* NbWS3Se (P3m1), -2.4% biaxial strain in the (0001) plane: GFN1-xTB (tight binding) strain energy per atom 11.38 meV per atom, mean in-plane stress (negative in compression) -4.801 GPa
* MoSSe (P-6m2), [1-100] axis strained uniaxially by -2.4%: DFT (LDA) strain energy per atom 7.114 meV per atom, uniaxial stress (+ tensile, − compressive) -5.281 GPa
* AlBP2 (P3m1), -2% biaxial strain in the (0001) plane: PET-OMat-S (machine-learned potential) strain energy per atom 7.374 meV per atom, mean in-plane stress (negative in compression) -3.700 GPa
* VTiO4 (Pmmm), -1.5% biaxial strain parallel to (001), zero out-of-plane strain: CHGNet 0.3.0 (machine-learned potential) strain energy per atom 6.996 meV per atom, mean in-plane stress (negative in compression) -7.627 GPa
* 4H-germanium (P63/mmc), -3% (0001) biaxial strain: DFT-PBEsol strain energy per atom 22.32 meV per atom, mean in-plane stress (negative in compression) -5.445 GPa
* Os4GeSi3 (R3), -1.5% (11-20) biaxial strain: DFT-PBEsol strain energy per atom 8.367 meV per atom, mean in-plane stress (negative in compression) -6.528 GPa
* AuCuSn2 (P-3m1), +0.75% uniaxial strain along [1-100]: PET-OMAD-S (machine-learned potential) strain energy per atom 0.209 meV per atom, uniaxial stress (+ tensile, − compressive) 0.439 GPa
* CuAl2 (P-3m1), +1.2% (0001) biaxial strain: EAM (force field) strain energy per atom 3.049 meV per atom, mean in-plane stress (negative in compression) 2.813 GPa
* BaSrRu2O6 (Fm-3m), -1.5% biaxial strain in the (111) plane, other dimensions held: SevenNet-0 (machine-learned potential) strain energy per atom 6.226 meV per atom, mean in-plane stress (negative in compression) -5.292 GPa
* Pb3S2Se (P-3m1), +0.75% uniaxial strain along [11-20]: MACE-MPA-0 (machine-learned potential) strain energy per atom 0.237 meV per atom, uniaxial stress (+ tensile, − compressive) 0.360 GPa
* VTa3O10 (Pm), -1.6% (001) biaxial strain: SevenNet-l3i5 (machine-learned potential) strain energy per atom 6.497 meV per atom, mean in-plane stress (negative in compression) -5.232 GPa
* ZnCdSe2 (P3m1), -0.5% (0001) biaxial strain: DFT-PBEsol strain energy per atom 0.482 meV per atom, mean in-plane stress (negative in compression) -0.494 GPa
* C (carbon), 2D sheet, under an in-plane biaxial strain of -2.4%: GFN1-xTB (tight binding) strain energy per atom 48.49 meV per atom, mean normal membrane stress (tension positive) -13.13 N/m
* ZnBe3O3Se (Pm), +1.5% axial strain along [100] at fixed cross-section: SevenNet-0+D3(BJ) (machine-learned potential) strain energy per atom 1.036 meV per atom, uniaxial stress (+ tensile, − compressive) 1.944 GPa
* AlInCu2O4 (C2/m), -1% (001) biaxial strain: RPBE strain energy per atom 1.997 meV per atom, mean in-plane stress (negative in compression) -2.544 GPa
* AlGa2Sb3 (I-4m2), -3% (001) biaxial strain: DFT-PBEsol strain energy per atom 14.68 meV per atom, mean in-plane stress (negative in compression) -2.778 GPa
* Sn2Cu2Ni3Co (Pm), +2.4% (010) biaxial strain: MACE-MPA-0 (machine-learned potential) strain energy per atom 10.23 meV per atom, mean in-plane stress (negative in compression) 4.791 GPa
* InGa3O6 (R3), -1.5% uniaxial strain along [0001]: PET-OMAD-S (machine-learned potential) strain energy per atom 1.599 meV per atom, uniaxial stress (+ tensile, − compressive) -3.307 GPa
* A15 AuTa3, +3% (110) biaxial strain: SevenNet-0 (machine-learned potential) strain energy per atom 18.60 meV per atom, mean in-plane stress (negative in compression) 5.404 GPa
* GeSe (germanium selenide), 2D sheet, under an in-plane biaxial strain of -1%: DFT-PBEsol strain energy per atom 2.067 meV per atom, mean normal membrane stress (tension positive) -0.829 N/m
* NiPtGeSi (P21), +2% (100) biaxial strain: WC (remark: doubtful: it includes the strain energy of another functional's geometry) strain energy per atom 2.042 meV per atom
* Mo3WSe4Te4 (Pm), +2.25% biaxial strain parallel to (001), zero out-of-plane strain: rev-vdW-DF2 strain energy per atom 12.34 meV per atom, mean in-plane stress (negative in compression) 3.760 GPa
* CuAu-I ordered InGaAs2 (P-4m2), +1% uniaxial strain along [110]: DFT (LDA) (remark: doubtful: it includes the strain energy of another functional's geometry) strain energy per atom 1.302 meV per atom
* LaH2F (P6/mmm), +1.6% axial strain along [11-20] at fixed cross-section: DFT (LDA) strain energy per atom 1.586 meV per atom, uniaxial stress (+ tensile, − compressive) 1.876 GPa
* cubic Laves phase Co2Ti, [001] axis strained uniaxially by -1.5%: EAM (force field) strain energy per atom 1.386 meV per atom, uniaxial stress (+ tensile, − compressive) -2.187 GPa
* WMoS4, sheet, -1.5% uniaxial strain in its plane, at right angles to a shortest lattice vector: DFT-PBE strain energy per atom 2.752 meV per atom, uniaxial stress (tension positive) -2.009 N/m
* rock-salt titanium nitride, [001] axis strained uniaxially by -1.5%: MEAM (force field) strain energy per atom 4.292 meV per atom, uniaxial stress (+ tensile, − compressive) -9.837 GPa
* In5P4As (R3m), +3% biaxial strain parallel to (0001), zero out-of-plane strain: DFT-PBE strain energy per atom 19.45 meV per atom, mean in-plane stress (negative in compression) 3.589 GPa
* SiGe (R-3m), +3% axial strain along [11-20] at fixed cross-section: PET-MAD-S 1.6 (machine-learned potential) strain energy per atom 8.448 meV per atom, uniaxial stress (+ tensile, − compressive) 4.115 GPa
* Sn2GeSi (P-4m2), -1.5% (001) biaxial strain: r2SCAN+rVV10 strain energy per atom 4.252 meV per atom, mean in-plane stress (negative in compression) -1.661 GPa
* SrLi2GeS4 (I-42m), +1.6% biaxial strain parallel to (001), zero out-of-plane strain: PET-MAD-S 1.6 (machine-learned potential) strain energy per atom 3.675 meV per atom, mean in-plane stress (negative in compression) 1.678 GPa
* YScInN3 (Cm), +1.5% shear strain between [001] and [010]: PET-OMat-S (machine-learned potential) strain energy per atom 1.006 meV per atom, τ_shear 1.618 GPa